Calculations on TiWRu$_{2}$(110) surface [P4/mmm] (10.4 Å film) with PBEsol yield a mean NN distance of 2.582 angstrom, a separation of the film's two opposite outermost atomic planes of 8.766 angstrom and a shortest interatomic contact of 2.523 angstrom.
With PBE, we obtain for fcc indium metal(001) surface (21.6 Å film) a mean NN distance of 3.358 angstrom, a separation of the film's two opposite outermost atomic planes of 19.07 angstrom and a shortest interatomic contact of 3.335 angstrom.
Calculations on a 2D sheet of 1T-stannic sulfide (1 layer) with PBE+D3(BJ) yield a mean NN distance of 2.581 angstrom, a vertical height h between the lowest and highest atoms of 2.967 angstrom and an a-axis lattice constant of 3.658 angstrom.
With LDA, we obtain for MgCdTe$_{2}$(11$\bar{2}$0) surface [P3m1] (4.5 Å film) a mean NN distance of 2.709 angstrom, a separation of the film's two opposite outermost atomic planes of 2.773 angstrom and a shortest interatomic contact of 2.703 angstrom.
Calculations on AlScGaN$_{3}$(110) surface [I4mm] (8.6 Å film) with PBEsol yield a mean NN distance of 2.033 angstrom, a separation of the film's two opposite outermost atomic planes of 6.603 angstrom and a shortest interatomic contact of 1.975 angstrom.
Calculations on cubic cadmium(II) telluride(110) surface (4.6 Å film) with PBEsol yield a mean NN distance of 2.745 angstrom, a separation of the film's two opposite outermost atomic planes of 2.827 angstrom and a shortest interatomic contact of 2.745 angstrom.
Calculations on InAlSe$_{3}$(10$\bar{1}$0) surface [R32] (7.8 Å film) with PBE yield a mean NN distance of 2.458 angstrom, a separation of the film's two opposite outermost atomic planes of 7.905 angstrom and a shortest interatomic contact of 2.369 angstrom.
With r2SCAN, we obtain for a sheet of Si2Ge2H (with Br for the outermost H) a mean NN distance of 2.353 angstrom, a vertical height h between the lowest and highest atoms of 15.03 angstrom and a separation between a replacement atom and the closest atom in the rest of the thin film of 2.311 angstrom.
Calculations on Mn$_{2}$SSe(11$\bar{2}$0) surface [P3m1] (4.0 Å film) with PBEsol (remark: not the ground state) yield a mean NN distance of 2.367 angstrom, a separation of the film's two opposite outermost atomic planes of 2.533 angstrom and a shortest interatomic contact of 2.335 angstrom.
Calculations on the (10-10) surface of Mn3Ir [P63/mmc] (8.9 Å film) with PBEsol (remark: doubtful) yield a mean NN distance of 2.389 angstrom, a separation of the film's two opposite outermost atomic planes of 7.259 angstrom and a shortest interatomic contact of 2.327 angstrom.
With PBEsol, we obtain for a slab model of the (100) surface of K$_{2}$Au$_{3}$ (about 7 Å thick, with Ag for the outermost Au) a mean NN distance of 2.936 angstrom, a vertical height h between the lowest and highest atoms of 5.448 angstrom and a separation between a replacement atom and the closest atom in the rest of the thin film of 2.714 angstrom.
Calculations on AgSn$_{2}$(110) surface [I4/mmm] (11.4 Å film) with PBEsol yield a mean NN distance of 2.888 angstrom, a separation of the film's two opposite outermost atomic planes of 9.287 angstrom and a shortest interatomic contact of 2.854 angstrom.
Calculations on PtPd$_{2}$(001) surface [I4/mmm] (5.9 Å film) with PBE yield a mean NN distance of 2.768 angstrom, a separation of the film's two opposite outermost atomic planes of 3.875 angstrom and a shortest interatomic contact of 2.768 angstrom.
Calculations on InGa$_{2}$Al$_{2}$As$_{5}$(11$\bar{2}$0) surface [R3m] (8.1 Å film) with PBEsol yield a mean NN distance of 2.457 angstrom, a separation of the film's two opposite outermost atomic planes of 7.160 angstrom and a shortest interatomic contact of 2.428 angstrom.
With PBEsol, we obtain for a (110) slab of Cs (caesium) [Fm$\bar{3}$m] (8.1 Å film) a mean NN distance of 5.365 angstrom, a separation of the film's two opposite outermost atomic planes of 5.363 angstrom and a shortest interatomic contact of 5.363 angstrom.
Calculations on a 2D sheet of Pb$_{4}$SeS$_{3}$ with PBEsol yield a mean NN distance of 2.698 angstrom, a vertical height h between the lowest and highest atoms of 2.797 angstrom, an a-axis lattice constant of 5.962 angstrom, a mean Se–neighbor distance (5 nearest neighbors) of 2.944 angstrom and a mean S–neighbor distance (5 nearest neighbors) of 2.919 angstrom.
With PBE, we obtain for Ru$_{2}$PtNi(110) surface [P4mm] (5.7 Å film) a mean NN distance of 2.563 angstrom, a separation of the film's two opposite outermost atomic planes of 3.805 angstrom and a shortest interatomic contact of 2.536 angstrom.
With PBE, we obtain for a slab model of the (110) surface of CoFe (about 8 Å thick, with Al for the outermost Fe) a mean NN distance of 2.412 angstrom, a vertical height h between the lowest and highest atoms of 6.142 angstrom and a separation between a replacement atom and the closest atom in the rest of the thin film of 2.468 angstrom.
Calculations on GaAlPSb(11$\bar{2}$0) surface [R3m] (6.3 Å film) with PBEsol yield a mean NN distance of 2.429 angstrom, a separation of the film's two opposite outermost atomic planes of 4.915 angstrom and a shortest interatomic contact of 2.329 angstrom.
Calculations on 3C-gallium monophosphide(110) surface (3.8 Å film) with PBEsol yield a mean NN distance of 2.283 angstrom, a separation of the film's two opposite outermost atomic planes of 2.332 angstrom and a shortest interatomic contact of 2.283 angstrom.
Calculations on a 2D sheet of rhombohedral tungsten(IV) sulfide (3 layers) with rev-vdW-DF2 yield a mean NN distance of 2.416 angstrom, a vertical height h between the lowest and highest atoms of 15.56 angstrom and an avg. interlayer spacing of 6.203 angstrom.
With PBEsol, we obtain for a slab model of the (001) surface of NiSi (nickel monosilicide) (about 9 Å thick, with Ru for the outermost Ni) a mean NN distance of 2.332 angstrom, a vertical height h between the lowest and highest atoms of 7.660 angstrom and a separation between a replacement atom and the closest atom in the rest of the thin film of 2.351 angstrom.
Calculations on In$_{2}$GaP$_{3}$(100) surface [Imm2] (4.0 Å film) with LDA yield a mean NN distance of 2.345 angstrom, a separation of the film's two opposite outermost atomic planes of 2.491 angstrom and a shortest interatomic contact of 2.269 angstrom.
Calculations on 1T-rhodium ditelluride(10$\bar{1}$0) surface [P$\bar{3}$m1] (16.9 Å film) with PBEsol yield a mean NN distance of 2.595 angstrom, a separation of the film's two opposite outermost atomic planes of 15.23 angstrom and a shortest interatomic contact of 2.555 angstrom.
With PBEsol, we obtain for TaNbSe$_{8}$(110) surface [P422] (16.7 Å film) a mean NN distance of 2.503 angstrom, a separation of the film's two opposite outermost atomic planes of 16.26 angstrom and a shortest interatomic contact of 2.345 angstrom.
With PBEsol, we obtain for TiW(100) surface [Cmmm] (11.0 Å film) a mean NN distance of 2.651 angstrom, a separation of the film's two opposite outermost atomic planes of 9.296 angstrom and a shortest interatomic contact of 2.585 angstrom.
Calculations on a slab model of the (110) surface of BPC$_{2}$ (about 11 Å thick ({112} on the underlying tetragonal axes), with Ga for the outermost B) with PBEsol yield a mean NN distance of 1.679 angstrom, a vertical height h between the lowest and highest atoms of 12.41 angstrom and a separation between a replacement atom and the closest atom in the rest of the thin film of 2.212 angstrom.
Calculations on tetragonal molybdenum digermanide(001) surface (12.3 Å film) with PBEsol yield a mean NN distance of 2.657 angstrom, a separation of the film's two opposite outermost atomic planes of 10.84 angstrom and a shortest interatomic contact of 2.636 angstrom.
Calculations on the (100) surface of TaVP2 [Imm2] (8.1 Å film) with PBE yield a mean NN distance of 2.389 angstrom, a separation of the film's two opposite outermost atomic planes of 6.565 angstrom and a shortest interatomic contact of 2.240 angstrom.
Calculations on LaScTe(100) surface [P4/nmm] (8.9 Å film) with PBE yield a mean NN distance of 3.131 angstrom, a separation of the film's two opposite outermost atomic planes of 6.811 angstrom and a shortest interatomic contact of 3.056 angstrom.
With PBE, we obtain for TaW$_{2}$N$_{3}$(10$\bar{1}$0) surface [P$\bar{6}$2c] (13.0 Å film) a mean NN distance of 2.164 angstrom, a separation of the film's two opposite outermost atomic planes of 11.46 angstrom and a shortest interatomic contact of 2.090 angstrom.
Calculations on HfZr$_{2}$MoC$_{4}$(010) surface [Cm] (8.1 Å film) with PBE yield a mean NN distance of 2.150 angstrom, a separation of the film's two opposite outermost atomic planes of 6.580 angstrom and a shortest interatomic contact of 1.984 angstrom.